According to r²SCAN, La2W3O12 (space group C2/c) (at 300 K) has a κ_lat (a axis) of 1.9 W/m·K, a κ_ph ∥ b of 1.7 W/m·K and a LTC along the c-axis of 1.5 W/m·K.

At the HSE06 level, Ba2CaGa2As4 (space group C2/m) shows a clamped-ion dielectric permittivity ε(∞) of 10.3, an optical refractive index of 3.20, a n_max − n_min of 0.333, a R (below E_g) of 0.275 and an electronic polarisability of 43.3 Å³ per formula unit.

According to r2SCAN+U, CaMoF6 (space group R-3) has an average volume per atom of 16.3 Å³ per atom.

At the r²SCAN level, monoclinic hafnium dioxide (space group P21/c) shows an average linear thermal expansion coefficient at 1000 K of 7.3 ppm/°C and an average linear thermal expansion coefficient at 1300 K of 7.4 ppm/°C.

At the r2SCAN and r2SCAN+rVV10 level, olivine-type Ca2SiSe4 shows a highest LO frequency of the IR-active modes of 462 cm⁻¹.

At the PBEsol level, Pd20Te7 (space group R-3) shows a plasma energy ħω_p along a of 2.5 eV and a ħω_p,c of 2.2 eV.

According to HSE06 + spin-orbit coupling, CaSc2Te4 (space group P2/m) has an intrinsic Seebeck coefficient at 300 K with DOS scattering of 657 μV/K, an intrinsic Seebeck coefficient at 600 K with DOS scattering of 348 μV/K and an intrinsic Seebeck coefficient at 900 K with DOS scattering of 233 μV/K.

At the r2SCAN+rVV10 level, BiInS (space group C2/m) (temperature: 300 K) shows a cubic anharmonicity of the forces at classical thermal amplitudes as a percentage of the harmonic term of 19, a percent 4-phonon contribution to τ⁻¹ of heat-carrying phonons of 11 and a coherences' conductivity κ_C as a percentage of total lattice thermal conductivity of 1.